r2SCAN gives the (1 1 -1) facet of Al18Ni9Mn8W in #12 a work function Φ of 4.7 eV. r2SCAN gives the (001) surface of HfRhGe in Pnma a work function Φ of 4.5 eV. r2SCAN predicts that the (1 3 0) facet of Zn2Ca3Ge3 in #63 has a work function Φ of 3.5 eV. r2SCAN gives the (2 0 1) facet of Sc4Sb3Se in #65 a work function Φ of 3.8 eV. r2SCAN predicts that the (0 2 1) facet of RhV in #65 has a work function Φ of 4.7 eV. r2SCAN predicts that the (1 1 2) facet of ZnPtSr in #63 has a work function Φ of 2.8 eV. r2SCAN predicts that the (041) surface of GdFeNi4 in Cmmm has a work function Φ of 3.9 eV. r2SCAN predicts that the (011) surface of Ce2Ru3Ir3B4 in P2/m has a work function Φ of 3.6 eV. r2SCAN+rVV10 predicts that the (0001) surface of HfTi3 in P63/mmc has a work function Φ of 4.5 eV. r2SCAN predicts that the (110) surface of V5Si4 in P41212 has a work function Φ of 4.8 eV. r2SCAN gives the (1 0 0) facet of Ga5Rh in #140 a work function Φ of 4.2 eV. r2SCAN predicts that the (02-21) facet of OsV3Ta2 in #166 has a work function Φ of 4.5 eV.